Calculations on an O atom (bonded to 3 In at 2.07 to 2.14 Å) (the higher in coupling of 2 such) in a-InGaO (In:Ga = 3:1) (defect-free, melt-quenched sample 5) with DFT-r2SCAN (remark: such values missed their lab check; a learned potential made the glass) yield an electric quadrupole coupling constant C_Q of the O-17 nucleus of 6.17 MHz and a quadrupolar asymmetry parameter η_Q of 0.66. With HSE06 on r²SCAN geometries, we obtain for an O atom (bonded to 2 In, 1 Ga and 1 Zn; 2.49 Å from the defect) at interstitial H (charge -1; as H on metal; nearest metals Ga at 1.9 Å, Ga at 2.0 Å, In at 2.0 Å, Zn at 2.6 Å and In at 3.3 Å) in amorphous phase of In-Ga-Zn-O with 2:3:1 cation stoichiometry (remark: such values missed their lab check; a learned potential made the glass; usually not the lowest form at this charge; the sign means little, as η is near 1) an electric quadrupole coupling constant C_Q of the O-17 nucleus of -2.26 MHz. With DFT-r2SCAN, we obtain for an O atom (bonded to 4 In; 3.15 Å from the defect) (the higher in coupling of 2 such) at an O vacancy (charge 0; the missing O was bonded to 3 In and 1 Zn; nearest metals In at 2.1 Å, Zn at 2.1 Å, In at 2.1 Å, In at 2.4 Å and In at 3.8 Å) in a-InZnO (In:Zn = 5:1) (remark: such values missed their lab check; a learned potential made the glass; it may ionize in a larger cell) an electric quadrupole coupling constant C_Q of the O-17 nucleus of 1.67 MHz and a quadrupolar asymmetry parameter η_Q of 0.37. Calculations on an O atom (bonded to 2 In and 2 Zn; 3.37 Å from the defect) at an O vacancy (charge 0; the missing O was bonded to 1 In and 2 Zn; nearest metals In at 1.3 Å, Zn at 1.7 Å, Zn at 2.7 Å, Zn at 2.8 Å and Zn at 3.2 Å) in amorphous phase of In-Ga-Zn-O with 5:1:6 cation stoichiometry with LAK on r²SCAN geometries (remark: such values missed their lab check; a learned potential made the glass; includes a lasting rearrangement of the glass) yield an electric quadrupole coupling constant C_Q of the O-17 nucleus of 1.19 MHz. Calculations on an O atom (bonded to 4 Zn; 2.80 Å from the defect) at an O vacancy holding one H (charge -1; as H on metal; the missing O was bonded to 4 Zn; nearest metals Zn at 1.9 Å, Zn at 1.9 Å, Zn at 2.0 Å, Zn at 2.5 Å and In at 3.0 Å) in a-InZnO (In:Zn = 1:5) with HSE06 on r²SCAN geometries (remark: such values missed their lab check; a learned potential made the glass; it may ionize in a larger cell; metals trap two of the electrons, and in HSE06 such forms are almost never as stable as charge +1) yield an electric quadrupole coupling constant C_Q of the O-17 nucleus of 4.50 MHz. Calculations on an O atom (bonded to 1 In, 2 Ga and 1 Zn at 1.84 to 2.62 Å) in amorphous phase of In-Ga-Zn-O with 3:2:1 cation stoichiometry (defect-free, melt-quenched sample 3) with HSE06 on r²SCAN geometries (remark: such values missed their lab check; a learned potential made the glass; the sign means little, as η is near 1) yield an electric quadrupole coupling constant C_Q of the O-17 nucleus of 2.86 MHz. With HSE06 on r²SCAN geometries, we obtain for an O atom (bonded to 2 In, 1 Ga and 1 Zn; 2.89 Å from the defect) at an O vacancy holding one H (charge +1; as H on metal; the missing O was bonded to 2 In and 2 Zn; nearest metals Zn at 2.0 Å, In at 2.1 Å, In at 2.4 Å, Zn at 2.5 Å and Zn at 3.5 Å) in amorphous phase of In-Ga-Zn-O with 2:1:3 cation stoichiometry (remark: such values missed their lab check; a learned potential made the glass) an electric quadrupole coupling constant C_Q of the O-17 nucleus of 1.85 MHz. With DFT-r2SCAN, we obtain for an O atom (bonded to 2 In and 2 Zn; 3.95 Å from the defect) at an O vacancy holding one H (charge -1; as H on metal; the missing O was bonded to 2 In and 2 Zn; nearest metals Zn at 1.7 Å, Zn at 2.0 Å, In at 2.1 Å, In at 2.1 Å and In at 3.1 Å) in amorphous In-Ga-Zn oxide (In:Ga:Zn = 1:1:2) (remark: such values missed their lab check; a learned potential made the glass; it may ionize in a larger cell; metals trap two of the electrons, and in HSE06 such forms are almost never as stable as charge +1; the sign means little, as η is near 1) an electric quadrupole coupling constant C_Q of the O-17 nucleus of 2.52 MHz and a quadrupolar asymmetry parameter η_Q of 0.94. With DFT-r2SCAN, we obtain for an O atom (bonded to 3 Ga; 2.60 Å from the defect) at interstitial H (charge -1; as H on metal; nearest metals Ga at 1.6 Å, Ga at 2.5 Å, Zn at 2.6 Å, Ga at 2.9 Å and Ga at 3.1 Å) in amorphous Ga-Zn oxide (Ga:Zn = 2:1) (remark: such values missed their lab check; a learned potential made the glass; usually not the lowest form at this charge) an electric quadrupole coupling constant C_Q of the O-17 nucleus of 4.49 MHz and a quadrupolar asymmetry parameter η_Q of 0.21. With DFT-r2SCAN, we obtain for an O atom (bonded to 2 Ga and 1 Zn; 3.03 Å from the defect) at interstitial H (charge -1; as H on metal; nearest metals Zn at 1.6 Å, Zn at 1.6 Å, Ga at 2.7 Å, Ga at 3.0 Å and Ga at 3.4 Å) in a-GaZnO (Ga:Zn = 1:1) (remark: such values missed their lab check; a learned potential made the glass; usually not the lowest form at this charge; includes a lasting rearrangement of the glass) an electric quadrupole coupling constant C_Q of the O-17 nucleus of 5.14 MHz and a quadrupolar asymmetry parameter η_Q of 0.69. Calculations on an O atom (bonded to 3 Ga; 3.99 Å from the defect) at an O vacancy holding two H (charge +2; as one H on metal and a hydroxyl; the missing O was bonded to 3 Ga; nearest metals Ga at 1.8 Å, Ga at 1.9 Å, Ga at 2.3 Å, Ga at 3.0 Å and Ga at 3.7 Å) in amorphous Ga2O3 with DFT-r2SCAN (remark: such values missed their lab check; a learned potential made the glass) yield an electric quadrupole coupling constant C_Q of the O-17 nucleus of 4.22 MHz and a quadrupolar asymmetry parameter η_Q of 0.44. Calculations on an O atom (bonded to 2 In and 1 Zn; 3.03 Å from the defect) at an O vacancy holding two H (charge 0; as two H on metals; the missing O was bonded to 1 In, 1 Ga and 2 Zn; nearest metals Ga at 1.6 Å, Zn at 1.9 Å, In at 2.5 Å, Zn at 2.7 Å and Zn at 3.4 Å) in amorphous phase of In-Ga-Zn-O with 4:2:3 cation stoichiometry with HSE06 on r²SCAN geometries (remark: such values missed their lab check; a learned potential made the glass) yield an electric quadrupole coupling constant C_Q of the O-17 nucleus of 4.58 MHz. Calculations on an O atom (bonded to 3 Ga at 1.80 to 1.91 Å) in a-InGaO (In:Ga = 1:5) (defect-free, melt-quenched sample 5) with DFT-r2SCAN (remark: such values missed their lab check; a learned potential made the glass) yield an electric quadrupole coupling constant C_Q of the O-17 nucleus of 4.55 MHz and a quadrupolar asymmetry parameter η_Q of 0.70. With DFT-r2SCAN, we obtain for an O atom (bonded to 1 In and 2 Ga at 1.85 to 2.16 Å) (the higher in coupling of 2 such) in a-InGaO (In:Ga = 1:2) (defect-free, melt-quenched sample 6) (remark: such values missed their lab check; a learned potential made the glass) an electric quadrupole coupling constant C_Q of the O-17 nucleus of 4.70 MHz and a quadrupolar asymmetry parameter η_Q of 0.70. With DFT-r2SCAN, we obtain for an O atom (bonded to 2 In and 2 Zn at 2.02 to 2.16 Å) in a-InZnO (In:Zn = 2:1) (defect-free, melt-quenched sample 3) (remark: such values missed their lab check; a learned potential made the glass; the sign means little, as η is near 1) an electric quadrupole coupling constant C_Q of the O-17 nucleus of 2.80 MHz and a quadrupolar asymmetry parameter η_Q of 0.96. With LAK on r²SCAN geometries, we obtain for an O atom (bonded to 2 In and 2 Ga; to 1 In and 2 Ga without the defect; 3.46 Å from the defect) at an O vacancy (charge +2; the missing O was bonded to 2 In and 1 Ga; nearest metals In at 2.3 Å, Ga at 2.7 Å, In at 2.8 Å, Ga at 3.1 Å and Ga at 3.3 Å) in amorphous phase of In-Ga-Zn-O with 1:4:1 cation stoichiometry (remark: such values missed their lab check; a learned potential made the glass) an electric quadrupole coupling constant C_Q of the O-17 nucleus of -3.31 MHz.